Y<sub>2</sub>AgGe<sub>2</sub> [C2/m, No. 12] was studied in r²SCAN, where its silver electric field gradient (V<sub>zz</sub>) equals -3.20 ×10²¹ V/m² and its Ag quadrupolar asymmetry parameter η<sub>Q</sub> equals 0.67.
VTeF<sub>2</sub> [P2/c, No. 13] was studied in r²SCAN+U+rVV10, where its vanadium electric field gradient (V<sub>zz</sub>) equals 2.22 ×10²¹ V/m², its V quadrupolar asymmetry parameter η<sub>Q</sub> equals 0.02, its magnitude of the V quadrupole coupling constant equals 2.79 MHz, its max. NQR freq. (V) equals 0.597 MHz, its tellurium electric field gradient (V<sub>zz</sub>) equals -60.6 ×10²¹ V/m² and its Te quadrupolar asymmetry parameter η<sub>Q</sub> equals 0.12.
Ca2Y3Mg2 [Cmmm] was studied in r²SCAN, where its calcium electric field gradient (V<sub>zz</sub>) equals 0.68 ×10²¹ V/m², its Ca quadrupolar asymmetry parameter η<sub>Q</sub> equals 0.19, its magnitude of the Ca quadrupole coupling constant equals 0.668 MHz, its max. NQR freq. (Ca) equals 0.143 MHz, its magnesium electric field gradient (V<sub>zz</sub>) equals 0.20 ×10²¹ V/m² and its Mg quadrupolar asymmetry parameter η<sub>Q</sub> equals 0.42.
In<sub>3</sub>SnSe<sub>6</sub> [P2<sub>1</sub>/m, No. 11] was studied in r²SCAN+rVV10, where its tin electric field gradient (V<sub>zz</sub>) equals 1.93 ×10²¹ V/m² and its Sn quadrupolar asymmetry parameter η<sub>Q</sub> equals 0.29.
AgCuSe [C2/m, No. 12] was studied in r²SCAN, where its selenium electric field gradient (V<sub>zz</sub>) equals -8.21 ×10²¹ V/m² and its Se quadrupolar asymmetry parameter η<sub>Q</sub> equals 0.20.
La2In3Sn3 [Pmmm] was studied in r²SCAN, where its lanthanum electric field gradient (V<sub>zz</sub>) equals -1.17 ×10²¹ V/m², its La quadrupolar asymmetry parameter η<sub>Q</sub> equals 0.87, its magnitude of the La quadrupole coupling constant equals 5.82 MHz and its max. NQR freq. (La) equals 1.15 MHz.
Within r²SCAN, YNiZn2 [Cmcm] is found to have a zinc electric field gradient (V<sub>zz</sub>) of -2.59 ×10²¹ V/m², a Zn quadrupolar asymmetry parameter η<sub>Q</sub> of 0.95, a magnitude of the Zn quadrupole coupling constant of 7.65 MHz and a max. NQR freq. (Zn) of 2.04 MHz.
MgCrB<sub>4</sub> [P6/mmm, No. 191] was studied in r²SCAN, where its magnesium electric field gradient (V<sub>zz</sub>) equals -0.14 ×10²¹ V/m², its Mg quadrupolar asymmetry parameter η<sub>Q</sub> equals 0.42, its magnitude of the Mg quadrupole coupling constant equals 0.691 MHz, its max. NQR freq. (Mg) equals 0.201 MHz, its chromium electric field gradient (V<sub>zz</sub>) equals -2.03 ×10²¹ V/m² and its Cr quadrupolar asymmetry parameter η<sub>Q</sub> equals 0.35.
ScTiCu<sub>4</sub>Ga<sub>2</sub> [P4/mmm, No. 123] was studied in r²SCAN, where its scandium electric field gradient (V<sub>zz</sub>) equals -0.01 ×10²¹ V/m², its titanium electric field gradient (V<sub>zz</sub>) equals -0.06 ×10²¹ V/m², its Ti quadrupolar asymmetry parameter η<sub>Q</sub> equals 0.00, its magnitude of the Ti quadrupole coupling constant equals 0.337 MHz, its max. NQR freq. (Ti) equals 0.072 MHz and its copper electric field gradient (V<sub>zz</sub>) equals 0.29 ×10²¹ V/m².
Within r²SCAN, ScHfCu<sub>2</sub>Al<sub>4</sub> [Amm2, No. 38] is found to have a scandium electric field gradient (V<sub>zz</sub>) of -0.73 ×10²¹ V/m², a Sc quadrupolar asymmetry parameter η<sub>Q</sub> of 0.63, a magnitude of the Sc quadrupole coupling constant of 3.87 MHz, a max. NQR freq. (Sc) of 0.795 MHz, a hafnium electric field gradient (V<sub>zz</sub>) of -8.44 ×10²¹ V/m² and a Hf quadrupolar asymmetry parameter η<sub>Q</sub> of 0.62.
Within r²SCAN+U, BNiO5Sb [C2/c] is found to have a nickel electric field gradient (V<sub>zz</sub>) of 3.88 ×10²¹ V/m², a Ni quadrupolar asymmetry parameter η<sub>Q</sub> of 0.35, a magnitude of the Ni quadrupole coupling constant of 15.2 MHz, a max. NQR freq. (Ni) of 7.75 MHz, an antimony electric field gradient (V<sub>zz</sub>) of 5.51 ×10²¹ V/m² and a Sb quadrupolar asymmetry parameter η<sub>Q</sub> of 0.99.
Hf2NbGe [P4/mmm] was studied in r²SCAN, where its hafnium electric field gradient (V<sub>zz</sub>) equals 1.26 ×10²¹ V/m², its Hf quadrupolar asymmetry parameter η<sub>Q</sub> equals 0.00, its magnitude of the Hf quadrupole coupling constant equals 103 MHz, its max. NQR freq. (Hf) equals 22.0 MHz, its niobium electric field gradient (V<sub>zz</sub>) equals 9.36 ×10²¹ V/m² and its Nb quadrupolar asymmetry parameter η<sub>Q</sub> equals 0.00.
Rb2PaW3O12 [R-3m] was studied in r²SCAN, where its rubidium electric field gradient (V<sub>zz</sub>) equals -0.60 ×10²¹ V/m², its Rb quadrupolar asymmetry parameter η<sub>Q</sub> equals 0.00, its magnitude of the Rb quadrupole coupling constant equals 1.94 MHz, its max. NQR freq. (Rb) equals 0.972 MHz, its tungsten electric field gradient (V<sub>zz</sub>) equals 9.75 ×10²¹ V/m² and its W quadrupolar asymmetry parameter η<sub>Q</sub> equals 0.96.
Within r²SCAN+U, BaCoO8Te2 [C2/m] is found to have a barium electric field gradient (V<sub>zz</sub>) of -17.5 ×10²¹ V/m², a Ba quadrupolar asymmetry parameter η<sub>Q</sub> of 0.02, a magnitude of the Ba quadrupole coupling constant of 100 MHz, a max. NQR freq. (Ba) of 50.0 MHz, a cobalt electric field gradient (V<sub>zz</sub>) of -9.02 ×10²¹ V/m² and a Co quadrupolar asymmetry parameter η<sub>Q</sub> of 0.14.
SrTiVO<sub>5</sub> [C2/c, No. 15] was studied in r²SCAN+U, where its strontium electric field gradient (V<sub>zz</sub>) equals 10.3 ×10²¹ V/m², its Sr quadrupolar asymmetry parameter η<sub>Q</sub> equals 0.06, its magnitude of the Sr quadrupole coupling constant equals 76.0 MHz, its max. NQR freq. (Sr) equals 12.7 MHz, its titanium electric field gradient (V<sub>zz</sub>) equals -8.41 ×10²¹ V/m² and its Ti quadrupolar asymmetry parameter η<sub>Q</sub> equals 0.24.
Y<sub>8</sub>P<sub>3</sub>Te<sub>3</sub>S [R-3m, No. 166] was studied in r²SCAN+rVV10, where its phosphorus electric field gradient (V<sub>zz</sub>) equals -0.51 ×10²¹ V/m², its P quadrupolar asymmetry parameter η<sub>Q</sub> equals 0.49, its tellurium electric field gradient (V<sub>zz</sub>) equals -3.58 ×10²¹ V/m², its Te quadrupolar asymmetry parameter η<sub>Q</sub> equals 0.78, its sulfur electric field gradient (V<sub>zz</sub>) equals -0.37 ×10²¹ V/m² and its S quadrupolar asymmetry parameter η<sub>Q</sub> equals 0.00.
Within r²SCAN, La<sub>2</sub>FeC<sub>2</sub> [C2/m, No. 12] is found to have an iron electric field gradient (V<sub>zz</sub>) of -8.68 ×10²¹ V/m² and a Fe quadrupolar asymmetry parameter η<sub>Q</sub> of 0.91.
Within r²SCAN+rVV10, TaMoTe<sub>4</sub> [Pmn2<sub>1</sub>, No. 31] is found to have a tantalum electric field gradient (V<sub>zz</sub>) of -8.51 ×10²¹ V/m², a Ta quadrupolar asymmetry parameter η<sub>Q</sub> of 0.77, a magnitude of the Ta quadrupole coupling constant of 652 MHz, a max. NQR freq. (Ta) of 131 MHz, a molybdenum electric field gradient (V<sub>zz</sub>) of -7.70 ×10²¹ V/m² and a Mo quadrupolar asymmetry parameter η<sub>Q</sub> of 0.85.
YSc<sub>2</sub>Ni<sub>4</sub>Si<sub>4</sub> [Immm, No. 71] was studied in r²SCAN, where its nickel electric field gradient (V<sub>zz</sub>) equals -2.64 ×10²¹ V/m², its Ni quadrupolar asymmetry parameter η<sub>Q</sub> equals 0.67, its magnitude of the Ni quadrupole coupling constant equals 10.3 MHz and its max. NQR freq. (Ni) equals 5.54 MHz.
Within r²SCAN+rVV10, Rb4Ce3ThS8 [R-3m] is found to have a thorium electric field gradient (V<sub>zz</sub>) of 11.8 ×10²¹ V/m², a Th quadrupolar asymmetry parameter η<sub>Q</sub> of 0.01, a magnitude of the Th quadrupole coupling constant of 891 MHz and a max. NQR freq. (Th) of 267 MHz.
Hf<sub>2</sub>PtCu [P2<sub>1</sub>/m, No. 11] was studied in r²SCAN, where its copper electric field gradient (V<sub>zz</sub>) equals 5.37 ×10²¹ V/m², its Cu quadrupolar asymmetry parameter η<sub>Q</sub> equals 0.21, its magnitude of the Cu quadrupole coupling constant equals 28.6 MHz and its max. NQR freq. (Cu) equals 14.4 MHz.
TiMn5Co6 [Immm] was studied in r²SCAN, where its titanium electric field gradient (V<sub>zz</sub>) equals 0.14 ×10²¹ V/m², its Ti quadrupolar asymmetry parameter η<sub>Q</sub> equals 0.07, its magnitude of the Ti quadrupole coupling constant equals 0.822 MHz and its max. NQR freq. (Ti) equals 0.176 MHz.
Sr<sub>2</sub>LaPt<sub>4</sub>Ga<sub>3</sub> [P-4m2, No. 115] was studied in r²SCAN, where its strontium electric field gradient (V<sub>zz</sub>) equals 2.73 ×10²¹ V/m², its Sr quadrupolar asymmetry parameter η<sub>Q</sub> equals 0.57, its magnitude of the Sr quadrupole coupling constant equals 20.1 MHz, its max. NQR freq. (Sr) equals 3.26 MHz, its lanthanum electric field gradient (V<sub>zz</sub>) equals 19.2 ×10²¹ V/m² and its La quadrupolar asymmetry parameter η<sub>Q</sub> equals 0.00.
LaAg<sub>3</sub>Se<sub>3</sub> [R-3, No. 148] was studied in r²SCAN+rVV10, where its silver electric field gradient (V<sub>zz</sub>) equals -2.51 ×10²¹ V/m², its Ag quadrupolar asymmetry parameter η<sub>Q</sub> equals 0.76, its lanthanum electric field gradient (V<sub>zz</sub>) equals 3.19 ×10²¹ V/m², its La quadrupolar asymmetry parameter η<sub>Q</sub> equals 0.00, its magnitude of the La quadrupole coupling constant equals 15.9 MHz and its max. NQR freq. (La) equals 3.40 MHz.
Within r²SCAN, YCuIn4 [Cmcm] is found to have an yttrium electric field gradient (V<sub>zz</sub>) of 2.89 ×10²¹ V/m², an Y quadrupolar asymmetry parameter η<sub>Q</sub> of 0.28, a copper electric field gradient (V<sub>zz</sub>) of -0.71 ×10²¹ V/m², a Cu quadrupolar asymmetry parameter η<sub>Q</sub> of 0.08, a magnitude of the Cu quadrupole coupling constant of 3.80 MHz and a max. NQR freq. (Cu) of 1.90 MHz.
Within r²SCAN, YMo2Si2C [P4/mmm] is found to have a silicon electric field gradient (V<sub>zz</sub>) of 0.35 ×10²¹ V/m², a Si quadrupolar asymmetry parameter η<sub>Q</sub> of 0.00, a carbon electric field gradient (V<sub>zz</sub>) of 2.77 ×10²¹ V/m² and a C quadrupolar asymmetry parameter η<sub>Q</sub> of 0.00.
Within r²SCAN, MgNi<sub>14</sub>Cu [Amm2, No. 38] is found to have a magnesium electric field gradient (V<sub>zz</sub>) of 0.36 ×10²¹ V/m², a Mg quadrupolar asymmetry parameter η<sub>Q</sub> of 0.21, a magnitude of the Mg quadrupole coupling constant of 1.72 MHz, a max. NQR freq. (Mg) of 0.511 MHz, a copper electric field gradient (V<sub>zz</sub>) of 3.77 ×10²¹ V/m² and a Cu quadrupolar asymmetry parameter η<sub>Q</sub> of 0.21.
Within r²SCAN+U, Rb<sub>2</sub>TlMo<sub>3</sub>F<sub>12</sub> [C2/m, No. 12] is found to have a rubidium electric field gradient (V<sub>zz</sub>) of -1.14 ×10²¹ V/m², a Rb quadrupolar asymmetry parameter η<sub>Q</sub> of 1, a magnitude of the Rb quadrupole coupling constant of 3.68 MHz, a max. NQR freq. (Rb) of 2.12 MHz, a thallium electric field gradient (V<sub>zz</sub>) of -11.4 ×10²¹ V/m² and a Tl quadrupolar asymmetry parameter η<sub>Q</sub> of 0.24.
FeCuSn<sub>4</sub> [I4/mcm, No. 140] was studied in r²SCAN, where its iron electric field gradient (V<sub>zz</sub>) equals 4.30 ×10²¹ V/m², its Fe quadrupolar asymmetry parameter η<sub>Q</sub> equals 0.00, its copper electric field gradient (V<sub>zz</sub>) equals -2.09 ×10²¹ V/m², its Cu quadrupolar asymmetry parameter η<sub>Q</sub> equals 0.00, its magnitude of the Cu quadrupole coupling constant equals 11.1 MHz and its max. NQR freq. (Cu) equals 5.57 MHz.
Within r²SCAN, ZrCuAg [P-6m2, No. 187] is found to have a zirconium electric field gradient (V<sub>zz</sub>) of 6.62 ×10²¹ V/m², a Zr quadrupolar asymmetry parameter η<sub>Q</sub> of 0.00, a magnitude of the Zr quadrupole coupling constant of 28.2 MHz, a max. NQR freq. (Zr) of 8.45 MHz, a copper electric field gradient (V<sub>zz</sub>) of 4.18 ×10²¹ V/m² and a Cu quadrupolar asymmetry parameter η<sub>Q</sub> of 0.00.
C8H6Br2O [P212121] was studied in r²SCAN+rVV10, where its oxygen electric field gradient (V<sub>zz</sub>) equals -17.9 ×10²¹ V/m², its O quadrupolar asymmetry parameter η<sub>Q</sub> equals 0.24, its magnitude of the O quadrupole coupling constant equals 11.1 MHz and its max. NQR freq. (O) equals 3.29 MHz.
Within r²SCAN, FeCo<sub>3</sub>Al<sub>4</sub> [P4/mmm, No. 123] is found to have an iron electric field gradient (V<sub>zz</sub>) of -4.20 ×10²¹ V/m² and a Fe quadrupolar asymmetry parameter η<sub>Q</sub> of 0.00.